compound & symmetry & theory & remark & result \\
\hline
half-Heusler RhTiSb & - & LDA & - & hole mass (harmonic mean over directions) 0.699 m_e \\
Cd$_4$AtCl$_7$ & P1 & HSE06 & doubtful: it relaxed to a cell whose proportions differ from the given one's by over 8% & hole mass (harmonic mean over directions) 4.115 m_e; energy of mixing from CdAt2 and CdCl2 in the I-42d structure 2.015 meV/atom \\
AlScBa$_3$O$_6$ & Cmcm & r2SCAN & - & hole mass (harmonic mean over directions) 1.353 m_e; energy of mixing from Ba3Al2O6 and Ba3Sc2O6 in the I4/mmm structure -17.23 meV/atom \\
NiC$_4$N$_2$H$_8$O$_4$ & C2/m & optPBE-vdW & - & hole mass (harmonic mean over directions) 1.529 m_e; largest spin moment on one atom 1.560 μB \\
Ag$_2$N$_2$C$_2$SO & Pm & r2SCAN & - & hole mass (harmonic mean over directions) 0.806 m_e \\
Tl$_2$MgCl$_4$ & C2/m & MS0 & - & hole mass (harmonic mean over directions) 1.174 m_e \\
Ga$_2$Ag$_2$GeO$_6$ & C2/m & PBEsol & - & hole mass (harmonic mean over directions) 1.818 m_e; shear modulus (Hill average) 37.03 GPa; Young's modulus (Hill average) 100.8 GPa; highest zone-centre vibration of the computed cell 651.2 cm⁻¹; Poisson's ratio (Hill average) 0.361; longitudinal speed of sound in a polycrystal 5.226 km/s \\
Ta$_2$LiKO$_6$ & R3 & PBEsol & doubtful & hole mass (harmonic mean over directions) 2.227 m_e \\